When Li substituting for Ni in Zr4FeNi (I422) (1 in 4) is calculated with HSE, the density of states within about 0.4 eV of the Fermi energy is 0.744 states/eV per atom.

When a neutral Ge vacancy (V$_\text{Ge}$) (9-fold site) in TiTaGe (P31m, no. 157) (27-atom host supercell) is calculated with r²SCAN, the density of states within about 0.4 eV of the Fermi energy is 0.577 states/eV per atom.

When a neutral S vacancy (site 4 of 4) in Bi5S7 (C2/m) (36-atom cell) is calculated with BLYP, the density of states within about 0.4 eV of the Fermi energy is 0.082 states/eV per atom.

We ran r²SCAN on ScRhGa$_{5}$ (P4/mmm, no. 123) and found that its density of states within about 0.4 eV of the Fermi energy is 0.280 states/eV per atom.

We ran r²SCAN on HfCrAlC (P$\bar{6}$m2, no. 187) and found that its density of states within about 0.4 eV of the Fermi energy is 0.355 states/eV per atom, its DOS spin polarization near E$_{F}$ is 12.66 % and its maximum local spin moment is 1.950 Bohr magnetons.

We ran GGA-PBEsol on Zn substituting for Mg in MgTi (P4/nmm) (1 in 18) and found that its density of states within about 0.4 eV of the Fermi energy is 0.674 states/eV per atom.

We ran r²SCAN on an Au substitutional on Ge (Au$_\text{Ge}$) in Cu$_{2}$GeS$_{3}$ (copper germanium sulfide) (Imm2, no. 44) (substituted fraction x = 1/5) and found that its density of states within about 0.4 eV of the Fermi energy is 0.317 states/eV per atom.

When a neutral C vacancy (V$_\text{C}$) (next to 1 C) in YC$_{2}$ (yttrium dicarbide) (C2/m, no. 12) (24-atom host supercell) is calculated with r²SCAN+rVV10, the density of states within about 0.4 eV of the Fermi energy is 0.166 states/eV per atom.

When an Au substitutional on Co (Au$_\text{Co}$) (next to 1 Co, 2 Fe, 7 Ni and 2 Pd) in Fe$_{3}$Co$_{3}$PdNi$_{9}$ (Pm, no. 6) (substituted fraction x = 1/6) is calculated with GGA-PBEsol, the density of states within about 0.4 eV of the Fermi energy is 1.031 states/eV per atom, the DOS spin polarization near E$_{F}$ is -54.82 %, the cell spin magnetic moment is 36.33 Bohr magnetons and the maximum local spin moment is 2.790 Bohr magnetons.

When a Zr substitutional on La (Zr$_\text{La}$) in LaTiPO (P4/nmm, no. 129) (substituted fraction x = 1/8) is calculated with r²SCAN, the density of states within about 0.4 eV of the Fermi energy is 0.478 states/eV per atom.

We ran r²SCAN on Hf$_{5}$TiRh$_{8}$In$_{2}$ (P2/m, no. 10) and found that its density of states within about 0.4 eV of the Fermi energy is 0.657 states/eV per atom and its energy relative to the composition-weighted average of Hf$_{3}$Rh$_{4}$In and Ti$_{3}$Rh$_{4}$In in their R$\bar{3}$m forms is 2.425 meV atom⁻¹.

We ran r²SCAN+rVV10 on Sc$_{4}$Mn$_{4}$Pb$_{3}$Si (I4mm, no. 107) and found that its density of states within about 0.4 eV of the Fermi energy is 0.526 states/eV per atom, its DOS spin polarization near E$_{F}$ is -36.30 %, its maximum local spin moment is 4.000 Bohr magnetons and its energy relative to the composition-weighted average of ScMnPb and ScMnSi in their P4/nmm forms is 43.90 meV atom⁻¹.

We ran HSE on a neutral Se vacancy (V$_\text{Se}$) (site 3 of 3) in La$_{4}$CSe$_{3}$ (P2/c, no. 13) (32-atom host supercell) and found that its density of states within about 0.4 eV of the Fermi energy is 0.360 states/eV per atom.

We ran GGA-PBEsol on a Ta substitutional on Ge (Ta$_\text{Ge}$) in Ni$_{2}$Ge (dinickel germanide) (P6$_{3}$/mmc, no. 194) (16.7% Ta-doped) and found that its density of states within about 0.4 eV of the Fermi energy is 0.521 states/eV per atom.

When an As substitutional on Ge (As$_\text{Ge}$) (site 1 of 3) in Ba$_{2}$Mg$_{3}$AlGe$_{4}$ (P$\bar{4}$m2, no. 115) (5% As-doped) is calculated with r²SCAN+D3(BJ)-ATM+SOC (remark: doubtful: the cells may differ in a second way, such as a distortion that only some of them made, so their differences needn't come from the stated change), the density of states within about 0.4 eV of the Fermi energy is 0.191 states/eV per atom.

When a neutral Mo vacancy (V$_\text{Mo}$) (next to 11 Al and 1 Ti) in TiMo$_{2}$Al$_{8}$ (Cm, no. 8) (33-atom host supercell) is calculated with TPSS, the density of states within about 0.4 eV of the Fermi energy is 0.431 states/eV per atom.

When Sr2ZnAl3 (Cm) is calculated with r²SCAN+SOC, the density of states within about 0.4 eV of the Fermi energy is 0.412 states/eV per atom.

We ran HISS on Hf$_{3}$Ni$_{4}$Ge$_{2}$Si$_{2}$ (C2/m, no. 12) and found that its density of states within about 0.4 eV of the Fermi energy is 0.227 states/eV per atom.

We ran GGA-PBEsol on Lu substituting for Y in Mg2Y (I41/amd) (1 in 8) and found that its density of states within about 0.4 eV of the Fermi energy is 0.971 states/eV per atom.

When Ba$_{3}$Ga$_{2}$Al$_{3}$ (P6$_{3}$/mmc, no. 194) is calculated with MS0, the density of states within about 0.4 eV of the Fermi energy is 0.404 states/eV per atom.

We ran HSE on a neutral Cu vacancy in AuCu2InS4 (I-42m) (32-atom cell) (remark: doubtful: the average over energy may be far from the value at the Fermi level itself, and can even change the other way) and found that its density of states within about 0.4 eV of the Fermi energy is 0.490 states/eV per atom.

When a Pb substitutional on Al (Pb$_\text{Al}$) in MnAlSi (P4/nmm, no. 129) (substituted fraction x = 1/8) is calculated with r²SCAN, the density of states within about 0.4 eV of the Fermi energy is 0.378 states/eV per atom, the DOS spin polarization near E$_{F}$ is 21.43 %, the cell spin magnetic moment is 18.23 Bohr magnetons and the maximum local spin moment is 2.536 Bohr magnetons.

We ran HSE on a neutral Zn vacancy (V$_\text{Zn}$) in Ag$_{2}$ZnGeTe$_{4}$ (I$\bar{4}$2m, no. 121) (32-atom host supercell) and found that its density of states within about 0.4 eV of the Fermi energy is 0.336 states/eV per atom.

When neutral interstitial H (H$_\text{i}$) in Mo$_{7}$RuN$_{8}$ (P3m1, no. 156) (32-atom host supercell) is calculated with GGA-PBEsol, the density of states within about 0.4 eV of the Fermi energy is 0.363 states/eV per atom.

When a neutral Zn vacancy (V$_\text{Zn}$) in Sr$_{2}$Au$_{6}$Zn$_{3}$ (R$\bar{3}$c, no. 167) (44-atom host supercell) is calculated with r²SCAN, the density of states within about 0.4 eV of the Fermi energy is 0.327 states/eV per atom.

We ran HISS on a Zr substitutional on Ti (Zr$_\text{Ti}$) in L12 TiRh$_{3}$ (25% Zr-doped) and found that its density of states within about 0.4 eV of the Fermi energy is 0.519 states/eV per atom.

When a neutral native F interstitial (F$_\text{i}$) in Rb$_{2}$KPdF$_{6}$ (I4/m, no. 87) (30-atom host supercell) is calculated with r²SCAN, the density of states within about 0.4 eV of the Fermi energy is 0.356 states/eV per atom.

We ran HSE on a neutral Pt vacancy (site 1 of 3) in PdPt3Ge2 (Pmc21) (24-atom cell) and found that its density of states within about 0.4 eV of the Fermi energy is 0.159 states/eV per atom.

When a Co substitutional on Ge (Co$_\text{Ge}$) in Ti$_{5}$Ge$_{3}$ (P6$_{3}$/mcm, no. 193) (substituted fraction x = 1/12) is calculated with GGA-PBEsol, the density of states within about 0.4 eV of the Fermi energy is 0.820 states/eV per atom.

We ran LDA on a neutral Li interstitial in TiBiAl2O6 (R3) (40-atom cell) (remark: doubtful: the run may have ended in a false, metastable or unconverged electronic or spin state) and found that its density of states within about 0.4 eV of the Fermi energy is 0.434 states/eV per atom, its DOS spin polarization near E$_{F}$ is 60.01 %, its cell spin magnetic moment is 3.798 Bohr magnetons and its maximum local spin moment is 1.020 Bohr magnetons.

We ran HSE12s on Sc substituting for Pt in L12 TiPt3 (Pm-3m) (3.7% Sc) and found that its density of states within about 0.4 eV of the Fermi energy is 0.431 states/eV per atom.

When a neutral Ba vacancy (V$_\text{Ba}$) in Ba$_{3}$Co$_{4}$Ge$_{4}$ (I$\bar{4}$3m, no. 217) (33-atom host supercell) is calculated with r²SCAN (remark: doubtful: a missing or small moment may come from starting with too little spin, or none), the density of states within about 0.4 eV of the Fermi energy is 0.805 states/eV per atom.